{"compound": "amorphous InGaZnO_x (In/Ga/Zn molar ratio 10/1/1)", "system": "Zn atom (bonded to 5 O; to 4 O without the defect; 3.98 Å from the defect) at interstitial H (charge -1; as H on metal; nearest metals In at 1.9 Å, In at 2.1 Å, Ga at 2.3 Å, Ga at 2.6 Å and In at 2.8 Å)", "method": "HSE06 on r2SCAN geometries", "remark": "such values missed their lab check; a learned potential made the glass; usually not the lowest form at this charge", "quadrupole coupling C_Q of ⁶⁷Zn [MHz]": 23.4}
{"compound": "monoclinic HfO2(-111) hydroxylated to 2.3 terminal OH/nm² and 2.3 bridging OH/nm²", "system": "reaction O-H* + O-SiH2(NEt2)* → (O)2SiH2* + HNEt2 (later ligand exchange; following O-H* + SiH2(NEt2)2 → O-SiH2(NEt2)* + HNEt2; the grafted Si is bonded to one O of the surface), 1.31 nm² cell", "method": "transition-state theory on rev-vdW-DF2//r2SCAN+rVV10", "remark": "r2SCAN+rVV10 missed its lab check on barriers; other bonds change too; the products lie above the transition state", "log10 of the rate constant of crossing the barrier in s⁻¹ (100 °C)": 5.1, "log10 of the rate constant of crossing the barrier in s⁻¹ (200 °C)": 6.8, "log10 of the rate constant of crossing the barrier in s⁻¹ (300 °C)": 7.8, "log10 of the rate constant of crossing the barrier in s⁻¹ (400 °C)": 8.6}
{"compound": "bond-breaking step BH3* → BH2* + hydrogen adatom on molybdenum (110) with a preadsorbed N(CH3)2 density of 2.7 nm⁻²", "system": "1.12 nm² cell", "method": "optB88-vdW//rev-vdW-DF2", "remark": "the same calculation in rev-vdW-DF2 missed its lab check on clean surfaces' barriers; any barrier to entering the layer is left out", "energy of the transition state relative to the gas-phase reactant [eV]": -2.55}
{"compound": "amorphous InGaZnO_x (In/Ga/Zn molar ratio 1/2/1)", "system": "O atom (bonded to 1 In, 1 Ga and 2 Zn; to 1 Ga and 2 Zn without the defect; 3.08 Å from the defect) at an O vacancy (charge 0; the missing O was bonded to 1 In, 1 Ga and 1 Zn; nearest metals In at 1.3 Å, Ga at 1.7 Å, Zn at 3.2 Å, In at 3.4 Å and Zn at 3.5 Å)", "method": "r2SCAN meta-GGA", "remark": "such values missed their lab check; a learned potential made the glass; includes a lasting rearrangement of the glass; the sign means little, as η is near 1", "quadrupole coupling C_Q of ¹⁷O [MHz]": 4.22, "field-gradient asymmetry η": 0.97}